crystal  system  method  remark  decadic logarithm of the uptake rate ratio r(W(110))/r(Si3N4) at 150 °C  decadic logarithm of the uptake rate ratio r(W(110))/r(Si3N4) at 250 °C  decadic logarithm of the uptake rate ratio r(W(110))/r(Si3N4) at 350 °C
bare W(110) vs. amorphous Si3N4 (4.3 nm⁻² NH2, 4.3 nm⁻² NH)  initial uptake of Mo(CO)6 after the inhibitor 2,2,6,6-tetramethyl-3,5-heptanedione (enol) (100 Pa; a full layer wherever it stays), P_prec = 10 Pa  transition-state theory on rev-vdW-DF2//r²SCAN+rVV10 (no better than guessing on published processes)  this method missed its lab check on sticking probabilities; first steps on ideal surfaces, not a film's selectivity; one patch of a glass that a learned potential made; the slab has a lower form; this approach missed its lab check on selectivity; uptake on W(110) is rough  -4.1  -3.7  -3.4